2H-NbSe2; TM; DOS within ~0.4 eV of EF 0.723 states/eV per atom
φ-AgIn2 (space group I4/mcm); HSE06 (remark: doubtful); DOS within ~0.4 eV of EF 0.319 states/eV per atom
LaCr6S8 (space group R-3); r2SCAN; DOS within ~0.4 eV of EF 0.500 states/eV per atom
AgIn2Sn2 (space group I4mm); r2SCAN; DOS within ~0.4 eV of EF 0.438 states/eV per atom
SrRh2 (space group P63/mmc); HSE06; DOS within ~0.4 eV of EF 0.637 states/eV per atom
VPt2Pd6 (space group Fmmm), neutral palladium-site vacancy (v_Pd) (next to 8 Pd, 2 Pt and 2 V), supercell of 27 atoms; BEEF-vdW; DOS within ~0.4 eV of EF 1.028 states/eV per atom
rock-salt NbC (space group Fm-3m), Pb substituting for Nb, 1 in 16; SG4; DOS within ~0.4 eV of EF 0.369 states/eV per atom
Hf4C3S (space group R-3m), neutral carbon antisite on the sulfur site (C_S), supercell of 32 atoms; optPBE-vdW; DOS within ~0.4 eV of EF 0.222 states/eV per atom
Ta4CuGa (space group I422), manganese-for-copper substitution (Mn_Cu), 1-in-4 replacement; HSE12; DOS within ~0.4 eV of EF 0.461 states/eV per atom
NbMo3C4 (space group Fmm2); r2SCAN+SOC; DOS within ~0.4 eV of EF 0.375 states/eV per atom
TiTaC2 (space group I41/amd); HSE06; DOS within ~0.4 eV of EF 0.219 states/eV per atom
Ti2IrCo2NiAl2 (space group P-4m2); N12 (remark: doubtful: the average over energy may be far from the value at the Fermi level itself, and can even change the other way); DOS within ~0.4 eV of EF 0.647 states/eV per atom
Ti3PtO (space group I4/mcm); BLYP; DOS within ~0.4 eV of EF 0.989 states/eV per atom
Sr2Pt3AuGe4 (space group P-4m2), neutral germanium-site vacancy (V_Ge) (site 2 of 3), supercell of 30 atoms; PBEsol; DOS within ~0.4 eV of EF 0.453 states/eV per atom
YScAsSe (space group R3m), neutral scandium-site vacancy (V_Sc), supercell of 28 atoms; PBEsol; DOS within ~0.4 eV of EF 0.423 states/eV per atom
Sc5Se4S (space group I4/m); vdW-DF2; DOS within ~0.4 eV of EF 0.569 states/eV per atom